First-principles data

We ran r²SCAN on Be2SnGeP4 (No. 82) (remark: signs depend on the cell's orientation) and found that its piezoelectric strain tensor component d14 is -1.2 pC/N, its piezoelectric strain tensor component d15 is -0.1 pC/N, its piezoelectric strain tensor component d31 is -0.2 pC/N and its piezoelectric strain tensor component d36 is -1.0 pC/N.